DFT-r2SCAN predicts that Ba2HfS2Te2 (I4/mmm) has a ΔHf of -2.03 eV/atom.
MACE-MPA-0+D3(BJ) (machine-learned potential) gives Mg2PbSeS2 (C2/m) a ΔHf of -1.16 eV/atom.
DFT (LDA) predicts that NaAg2BiBr6 (R3) has a ΔHf of -1.03 eV/atom.
AM05 predicts that MgY2Ag (Fm-3m) has a ΔHf of -0.16 eV/atom.
DFT-PBEsol gives LaAlSi (P-6m2) a ΔHf of -0.69 eV/atom.
RPA@r2SCAN gives CuAlO2 (I-42d) a ΔHf of -2.18 eV/atom.
DFT-HSE06 predicts that HfPdCoSi2 (I-4m2) has a ΔHf of -0.63 eV/atom.
DFT-r2SCAN gives spinel ZnGa2O4 a ΔHf of -2.01 eV/atom.
BLYP+SOC predicts that LaPt2Al (R-3m) (remark: doubtful: it includes the strain energy of another functional's geometry) has a ΔHf of -1.20 eV/atom.
DFT-HSE06 predicts that Sn3BiSbSe6 (P312) has a ΔHf of -0.29 eV/atom.
TM gives Be3CdSe2Te2 (C2) a ΔHf of -0.47 eV/atom.
DFT-HSE06 predicts that V2MnIr2Ru (I4mm) (remark: doubtful) has a ΔHf of -0.53 eV/atom.
PET-OMAD-S+D3(BJ) (machine-learned potential) gives InGa3Al2N6 (C222) a ΔHf of -0.83 eV/atom.
r2SCAN+SOC predicts that Zr2TaRu6Zn3 (Cmmm) has a ΔHf of -0.36 eV/atom.
DFT-HSE06 gives BeAg2SnTe4 (I-42m) a ΔHf of -0.26 eV/atom.
optB88-vdW predicts that TaNb3Sn2 (Amm2) (remark: doubtful: it includes the strain energy of another functional's geometry) has a ΔHf of -0.04 eV/atom.
vdW-DF-cx predicts that TiPtS2Se2 (Cm) (remark: doubtful: it includes the strain energy of another functional's geometry) has a ΔHf of -0.93 eV/atom.
DFT-r2SCAN predicts that RbAgPo (P4/nmm) has a ΔHf of -0.60 eV/atom.
RPA@r2SCAN gives ScHfN2 (P6_3/mmc) a ΔHf of -1.90 eV/atom.
DFT-PBEsol predicts that PdNi5 (P-6m2) has a ΔHf of 0.09 eV/atom.
PET-OMat-S (machine-learned potential) gives MgCdZnTeSe2 (Pm) a ΔHf of -0.75 eV/atom.
optB86b-vdW predicts that Sc8In2AlGa (Imm2) (remark: doubtful: it includes the strain energy of another functional's geometry) has a ΔHf of -0.41 eV/atom.
DFT (LDA) gives SrAl2S4 (I422) a ΔHf of -1.58 eV/atom.
PET-OMat-S (machine-learned potential) predicts that Nb2AlSiGe (Imm2) has a ΔHf of -0.30 eV/atom.
DFT-PBEsol predicts that Cs2Se2O5 (P1) has a ΔHf of -1.32 eV/atom.
SG4 gives V5Ir (Cmmm) a ΔHf of -0.32 eV/atom.
PBEsol+SOC gives RaB2H6 (R3m) (remark: doubtful: it includes the strain energy of another functional's geometry) a ΔHf of -0.37 eV/atom.
DFT-PBEsol gives TiIr2Ga (Fm-3m) a ΔHf of -0.67 eV/atom.
rMS-RPBEl predicts that ScZr3 (Pmm2) has a ΔHf of -0.01 eV/atom.
DFT-HSE06 predicts that Y3Au2Si (P4/mmm) (remark: doubtful: it includes the strain energy of another functional's geometry) has a ΔHf of -0.77 eV/atom.
DFT (LDA) predicts that MgGa2O4 (Cmcm) (remark: doubtful: it includes the strain energy of another functional's geometry) has a ΔHf of -2.39 eV/atom.
DFT-PBEsol predicts that Rb5K3S4 (Pm) has a ΔHf of -1.04 eV/atom.